Simulation summary

When trinickel boride (P21/m) is calculated with r2SCAN, the nearest neighbours (Ni–B) is 1.98 Å. When HfZr4Ag (P4/mmm) is calculated with r2SCAN, the nearest neighbours (Zr–Ag) is 3.03 Å, the nearest neighbours (Zr–Zr) is 3.17 Å and the nearest neighbours (Hf–Zr) is 3.18 Å. We ran r2SCAN on Ag5Au4Al (P-1) and found that its nearest neighbours (Au–Al) is 2.72 Å, its nearest neighbours (Ag–Ag) is 2.81 Å and its nearest neighbours (Ag–Au) is 2.82 Å. When SrCeCuTe3 (Cmcm) is calculated with r2SCAN+rVV10, the nearest neighbours (Cu–Te) is 2.64 Å, the nearest neighbours (Ce–Te) is 3.14 Å and the nearest neighbours (Sr–Te) is 3.34 Å. We ran r2SCAN+rVV10 on 2Ha-tantalum diselenide and found that its nearest neighbours (Ta–Se) is 2.60 Å. We ran r2SCAN on MnGa2PoO8 (Cmmm) and found that its nearest neighbours (Mn–O) is 1.90 Å, its nearest neighbours (Ga–O) is 1.92 Å and its nearest neighbours (Po–O) is 2.02 Å. We ran r2SCAN+rVV10 on Rb3TlPa2Se6 (C2/m) and found that its nearest neighbours (Pa–Se) is 2.71 Å, its nearest neighbours (Tl–Se) is 3.22 Å and its nearest neighbours (Rb–Se) is 3.30 Å. We ran r2SCAN on Ce3Rh4Si4 (Immm) and found that its nearest neighbours (Si–Si) is 2.36 Å, its nearest neighbours (Rh–Si) is 2.38 Å and its nearest neighbours (Ce–Si) is 3.10 Å. We ran r2SCAN on CaMg2Sn2 (P4/nmm) and found that its nearest neighbours (Mg–Sn) is 2.70 Å and its nearest neighbours (Ca–Sn) is 3.57 Å. We ran r2SCAN+rVV10 on PtS4F (P-1) and found that its nearest neighbours (S–F) is 1.66 Å, its nearest neighbours (S–S) is 1.93 Å and its nearest neighbours (Pt–S) is 2.30 Å. When TlCaSeI (R3m) is calculated with r2SCAN+rVV10, the nearest neighbours (Ca–Se) is 2.90 Å, the nearest neighbours (Tl–Se) is 3.14 Å and the nearest neighbours (Ca–I) is 3.19 Å. When LiTlThCl6 (P-31c) is calculated with r2SCAN+rVV10, the nearest neighbours (Li–Cl) is 2.58 Å, the nearest neighbours (Th–Cl) is 2.69 Å and the nearest neighbours (Tl–Cl) is 3.15 Å.